Computed values

According to DFT (PBE), Al<sub>2</sub>AsSb in R3m, rhombohedral (ε<sub>biax</sub> = +1.5% in the (0001) plane) has a frequency of the lowest Γ-point optical mode (negative values denote imaginary frequencies) of 60.84 cm⁻¹.